Task: estimate the GW (G0W0 from PBEsol) result for rutile (titania) (+1% uniaxial strain along [100]).
Answer: calculated minimum direct band gap 3.362 eV
In the lab, unstrained TiO2 (rutile, P42/mnm) shows a smallest direct gap of 3.2 eV.

Task: estimate the DFT (PBEsol) result for trigonal Al2 In1 N3 in No. 164.
Answer: density 6.011 g/cm^3, average nearest-neighbor distance 2.096 Å, lattice parameter a 3.003 Å, c-axis lattice parameter 7.454 Å and average distance from the Al site to its 6 nearest neighbors 2.071 Å

Task: estimate the TPSS result for orthorhombic Si4 Ti3 Zr1 in No. 47.
Answer: DOS near E_F (about ±0.2 eV) 0.553 states/eV per atom

Q: What does SevenNet-0 (machine-learned potential) give for orthorhombic diplatinum silicide (Pt2Si) in No. 62?
A: The enthalpy of formation is -0.64 eV/atom.
In the lab, Pt2Si (I4/mmm) shows a formation enthalpy of -213 kJ/mol (298 K).

Task: estimate the DFT (PBEsol) result for AgCu2Al3O6 in C2/m (-1.5% biaxial strain in the (001) plane, other dimensions held) (remark: doubtful).
Answer: energy difference ΔE with respect to the unstrained lattice 6.498 meV per atom

Q: What does DFT (PBEsol) give for hexagonal rubidium cadmium trichloride (RbCdCl3) in No. 186 (on the lattice of RbCdBr3) (remark: doubtful: the cells may differ in a second way, such as a distortion that only some of them made, so their differences needn't come from the stated change)?
A: The calculated E_g is 3.61 eV.

Q: What does r2SCAN meta-GGA give for monoclinic N3 Nb2 Ta4 in No. 8 (+2% biaxial strain in the (001) plane)?
A: The longest Ta–neighbour distance in the first coordination sphere is 2.180 Å and the strain component in the direction normal to (001) is -1.587 %.

Task: estimate the PBE+U result for monoclinic Fe1 O8 P2 V1 in No. 11.
Answer: maximum local spin moment 4.330 Bohr magnetons

Q: What does r2SCAN meta-GGA give for tetragonal Ba2 O6 Ti1 Zr1 in No. 123 (+2% biaxial strain in the (110) plane)?
A: The V/N is 14.2 A^3/atom.

Task: estimate the MACE-MPA-0 (machine-learned potential) result for InAl3O6 in R-3 (R3 order with 12% unlike pairs).
Answer: modulus of rigidity (Hill average) 108.0 GPa, VRH Young's modulus 276.1 GPa, max. Γ phonon freq. (computed cell) 754.1 cm^-1 and energy relative to the R3 ordering with 50% unlike pairs 4.624 meV per atom

Q: What does DFT (PBEsol) give for monoclinic Nb1 O8 Ti3 in No. 10 (-0.5% biaxial strain in the (010) plane)?
A: The energy difference ΔE with respect to the unstrained lattice is 0.902 meV per atom and the ⟨σ_∥⟩ (tension positive) is -1.913 GPa.

Q: What does DFT (PBE) give for tetragonal Al8 Cu2 Rh1 Ti1 in No. 89?
A: The DOS near E_F (about ±0.4 eV) is 0.479 states/eV per atom.